formula	symmetry	case	method	remark	result	measured
Sb7Br3	#12	-	PET-OMat-S (machine-learned potential)	doubtful: it includes the strain energy of another functional's geometry	enthalpy of formation 0.00 eV atom⁻¹	-
In2SbF	-	freestanding sheet	DFT-PBEsol	doubtful	E_vac − E_CBM 3.60 eV	-
GaInSe2	#156	+1.5% biaxial strain in the (0001) plane	PET-OMAD-S+D3(BJ) (machine-learned potential)	-	V/N 25.7 Å^3/atom	-
B2 RuSi	-	+1% biaxial strain in the (001) plane	optB88-vdW	-	V/N 13.1 Å^3/atom	-
Al2GaAsSb2	#6	+1.5% shear strain between [010] and [100]	PET-OMat-S (machine-learned potential)	-	E_strained − E_unstrained 0.820 meV per atom; shear stress σs 0.613 GPa	-
C14 Mn2Ti	-	-	DFT-PBE	-	density of states within about 0.4 eV of the Fermi energy 1.244 states/eV per atom	-
Al3Ga2BN6	#156	-	PET-OMAD-S (machine-learned potential)	-	V/N 10.1 Å^3/atom	-
zircon-type LuPO4	-	-	DFT-HSE06	-	theoretical direct band gap 7.991 eV	band gap = 8.27 eV (approximate value)